Relaxed structures from a DFT study of the aqueous equilibrium [Mo(H2O)6]³⁺ + H3SiO4⁻ ⇌ [Mo(H3SiO4)(H2O)5]²⁺ + H2O; ligand, in any protonation state: silicate

They can include metastable forms and fragments. Learned potentials proposed many of the starting structures.

A dissolved species (13 H, 1 Mo, 9 O and 1 Si atoms, charge +2, quartet), relaxed in B3LYP-D4 in a continuum of water:
24
pbc="F F F"
Mo 0.422 0.637 0.69
O -0.653 0.516 -1.016
Si -1.137 -0.769 -1.837
O 0.234 -1.598 -2.243
O -2.057 -1.647 -0.773
O -1.939 -0.475 -3.227
O -0.899 2.148 1.489
O 1.746 -0.871 -0.092
O 1.654 2.19 -0.164
O -0.875 -0.857 1.537
O 1.588 0.797 2.538
H -0.532 3.043 1.603
H 1.543 2.344 -1.119
H 0.191 -2.456 -2.692
H 1.993 -1.592 0.513
H 1.138 0.602 3.378
H -0.462 -1.538 2.094
H -2.42 -2.512 -1.02
H -2.831 -0.097 -3.194
H -1.419 -1.327 0.853
H -1.748 2.26 1.025
H 1.402 -1.298 -0.919
H 2.613 2.154 -0.003
H 2.448 0.345 2.578

A dissolved species (13 H, 1 Mo, 9 O and 1 Si atoms, charge +2, quartet), relaxed in B3LYP-D4 in a continuum of water:
24
pbc="F F F"
Mo -0.313 0.178 -0.933
O 0.27 1.099 0.771
Si 0.782 0.476 2.153
O -0.464 -0.47 2.699
O 2.1 -0.45 1.778
O 1.269 1.541 3.29
O -1.506 -1.137 0.282
O 0.86 1.536 -2.136
O -1.975 1.536 -1.138
O 1.416 -1.09 -0.768
O -0.977 -0.813 -2.769
H -0.368 -1.007 3.501
H 2.559 -0.974 2.451
H 0.613 2.09 3.746
H -1.292 -1.078 1.249
H -1.504 -2.081 0.048
H 1.765 1.256 -2.361
H 0.463 1.871 -2.959
H -2.788 1.193 -1.55
H -2.252 2.011 -0.335
H 1.306 -2.031 -0.989
H 1.85 -1.047 0.124
H -1.494 -1.633 -2.686
H -0.319 -0.975 -3.466

A dissolved species (13 H, 1 Mo, 9 O and 1 Si atoms, charge +2, quartet), relaxed in B3LYP-D4 in a continuum of water:
24
pbc="F F F"
Mo 0.305 -0.023 -0.89
O 0.369 -0.797 0.98
Si -0.524 -0.46 2.263
O -0.227 -1.344 3.602
O -0.304 1.16 2.54
O -2.09 -0.767 1.83
O 0.421 -1.995 -1.765
O 0.135 1.939 -0.02
O 0.187 0.842 -2.896
O -1.836 -0.235 -0.83
O 2.45 0.149 -0.927
H 0.602 -1.211 4.088
H -0.785 1.615 3.249
H -2.825 -0.566 2.429
H 1.236 -2.234 -2.241
H -0.321 -2.279 -2.328
H 0.856 2.564 -0.207
H 0.015 1.916 0.965
H 0.469 0.292 -3.648
H 0.577 1.721 -3.04
H -2.368 0.489 -1.201
H -2.191 -0.426 0.076
H 2.908 0.009 -1.774
H 2.941 -0.361 -0.258

A dissolved species with 12 outer waters (37 H, 1 Mo, 21 O and 1 Si atoms, charge +2, quartet), relaxed in B3LYP-D4 in a continuum of water:
60
pbc="F F F"
Mo 0.158 1.02 -0.317
O 0.422 2.257 1.296
Si 1.097 1.934 2.71
O 0.221 0.713 3.401
O 2.645 1.429 2.432
O 1.215 3.221 3.724
O -0.628 -0.414 1.104
O 0.993 2.498 -1.614
O -1.84 1.747 -0.707
O 2.163 0.272 0.031
O -0.162 -0.302 -2.021
H 0.613 0.226 4.177
H 3.165 1.022 3.168
H 0.4 3.597 4.088
H -0.377 -0.196 2.04
H -0.439 -1.38 0.939
H 1.913 2.287 -1.929
H 0.483 2.91 -2.372
H -2.023 1.757 -1.68
H -2.515 1.108 -0.337
H 2.264 -0.724 -0.019
H 2.534 0.577 0.899
H -0.845 -1.018 -1.858
H 0.645 -0.747 -2.412
O 1.968 -1.585 -2.944
H 2.244 -1.942 -2.068
H 2.686 -0.992 -3.215
O -1.924 1.357 -3.41
H -1.281 0.646 -3.193
H -2.653 0.937 -3.889
O 2.289 -2.339 -0.321
H 1.404 -2.695 -0.054
H 2.957 -2.901 0.099
O -0.267 -2.943 0.35
H -0.954 -2.842 -0.357
H -0.551 -3.676 0.916
O 3.506 1.659 -2.019
H 3.685 1.135 -2.815
H 3.266 1.006 -1.327
O -3.294 -0.262 0.239
H -4.152 -0.242 0.73
H -2.589 -0.437 0.891
O -0.418 3.603 -3.568
H 0.079 3.706 -4.394
H -1.033 2.849 -3.722
O 1.444 -0.502 5.46
H 1.353 -1.467 5.474
H 2.384 -0.334 5.22
O -3.366 -3.282 -3.544
H -4.226 -2.881 -3.749
H -2.866 -3.218 -4.373
O -5.732 -0.196 1.482
H -5.988 -1.041 1.884
H -5.791 0.446 2.207
O 3.957 0.267 4.522
H 4.599 -0.423 4.286
H 4.446 0.882 5.092
O -2.051 -2.074 -1.467
H -2.551 -2.489 -2.211
H -2.683 -1.522 -0.954

A dissolved species with 12 outer waters (37 H, 1 Mo, 21 O and 1 Si atoms, charge +2, quartet), relaxed in B3LYP-D4 in a continuum of water:
60
pbc="F F F"
Mo -0.134 0.685 -0.671
O 0.23 2.255 0.605
Si 0.615 2.203 2.156
O -0.634 1.452 2.945
O 1.989 1.304 2.318
O 0.939 3.664 2.834
O -1.267 -0.232 0.926
O 0.916 1.606 -2.308
O -1.941 1.604 -1.401
O 1.709 -0.162 0.084
O -0.548 -0.963 -2.008
H -0.526 1.212 3.897
H 2.216 0.922 3.211
H 0.219 4.31 2.901
H -1.153 0.219 1.801
H -1.121 -1.221 1.039
H 1.617 1.043 -2.743
H 0.284 1.887 -3.02
H -1.886 1.828 -2.367
H -2.748 1.058 -1.234
H 1.735 -1.164 0.154
H 1.928 0.216 0.979
H -1.296 -1.576 -1.787
H 0.229 -1.532 -2.291
O -2.632 -2.534 -1.281
H -3.257 -1.81 -1.043
H -3.089 -3.098 -1.924
O -0.956 -2.841 0.885
H -1.592 -2.968 0.145
H -1.283 -3.381 1.646
O 1.582 -2.374 -2.668
H 2.152 -1.609 -2.906
H 1.81 -2.609 -1.744
O -3.731 -0.172 -0.413
H -4.589 0.042 -0.016
H -3.082 -0.181 0.323
O -1.512 4.85 -4.618
H -0.94 5.123 -5.353
H -2.411 5.063 -4.918
O 2.463 0.345 4.772
H 2.691 -0.598 4.793
H 1.56 0.402 5.159
O 1.636 -2.786 0.11
H 0.706 -2.94 0.423
H 2.215 -3.28 0.71
O 2.844 0.025 -3.29
H 3.271 0.23 -4.136
H 3.526 0.178 -2.585
O 4.245 0.461 -1.035
H 3.41 0.247 -0.566
H 4.873 -0.224 -0.758
O -0.181 0.762 5.552
H -0.698 0.015 5.893
H -0.303 1.473 6.202
O -1.184 2.257 -3.887
H -1.318 3.189 -4.203
H -1.384 1.683 -4.642
O -1.768 -4.269 3.067
H -2.671 -4.056 3.353
H -1.776 -5.23 2.933
